According to HSE06, RbNa(BF4)2 in R-3m has a theoretical band gap of 10.5 eV.
At the HSE06 level, Y2MnRh4As3 in P-4m2 shows a theoretical band gap of 0.0 eV.
According to HSE06, Rb3Pm2DyTe6 in C2/m (remark: 4f levels left out) has a theoretical band gap of 1.9 eV.
At the HSE06 level, Ba4TiSb4 in P42/nmc shows a theoretical band gap of 1.1 eV.
At the HSE06 level, MgScGaCl6 in P-31c shows a theoretical band gap of 3.8 eV.
At the HSE06 level, C12H10O4 in P-1 shows a theoretical band gap of 3.1 eV.
According to HSE06, Cs2LiCdBr5 in Cmc21 has a theoretical band gap of 4.1 eV.
At the HSE06 level, CaPd6Au2 in P42/mnm shows a theoretical band gap of 0.0 eV.
According to r2SCAN, Ba2BiGaO6 in Fm-3m has a theoretical band gap of 0.0 eV.
According to HSE06, SrAcTcN4 in P21/m has a theoretical band gap of 3.0 eV.
According to HSE06, KYZnBr6 in P-31c has a theoretical band gap of 4.8 eV.
At the r2SCAN+rVV10 level, RbCuPuTeSe2 in P21/m shows a theoretical band gap of 0.0 eV.
At the GW (G0W0@r2SCAN) level, pentahydroborite (CaB2O(OH)6·2H2O) shows a theoretical band gap of 9.0 eV.
At the HSE06 level, CsTi2OSe2 in P4/mmm shows a theoretical band gap of 0.0 eV.
At the HSE06 level, Sc8CTe4Se3 in R-3m shows a theoretical band gap of 0.0 eV.
According to r2SCAN, Ba3Al2Ge3 in Cmcm has a theoretical band gap of 0.0 eV.
At the HSE06 level, RbMnAsO in Pmc21 shows a theoretical band gap of 0.6 eV.
According to HSE06, Rb2Hg2Te2S in C2/m has a theoretical band gap of 1.3 eV.
At the HSE06 level, Hf2TiCu4Si4 in Immm shows a theoretical band gap of 0.0 eV.
At the r2SCAN level, Zr2AlSi in Amm2 shows a theoretical band gap of 0.0 eV.
At the r2SCAN+rVV10 level, C24H16F4N2O4 in P-1 shows a theoretical band gap of 3.2 eV.
According to HSE06, LaIr2SnP in P4/nmm has a theoretical band gap of 0.0 eV.
According to HSE06, Ni4BP in P4/mmm has a theoretical band gap of 0.0 eV.
At the HSE06 level, K2Na3TlO4 in Pnnm shows a theoretical band gap of 2.8 eV.